DFT results

crystal; space group; system; theory; remark; ionization energy [eV]; experimental value
scheelite-type scandium orthovanadate(001) surface; I4_1/a; 7.9 Å film; hybrid DFT (HSE06); -; 8.90; -
In2GaNSb2; P3m1; (11-20) surface, 4.1 Å film; r2SCAN+D3(BJ)+SOC; -; 5.22; -
KAgSe; P4/nmm; (100) surface, 4.4 Å film; PBEsol+D3(BJ); -; 2.41; -
monoclinic C3N2H4I; C2/m; free-standing 2D crystal, 2 layers; r2SCAN+D4; -; 5.79; -
MgNiO3; Pnma; (100) surface, 10.2 Å film; HSEsol; doubtful: this k-mesh is coarse for a metal; 7.52; -
tetragonal tin(II) sulfide(001) surface; P4/nmm; 11.8 Å film; DFT (r2SCAN); -; 4.69; SnS (Pnma): ionisation energy 4.71 eV (single crystal, 300 K, XPS)
BeZnS2; I-42d; (110) surface, 3.6 Å film; DFT (LDA); -; 6.74; -
Cd2ZnS3; Pmn21; (100) surface, 8.0 Å film; hybrid DFT (HSE06); -; 6.67; -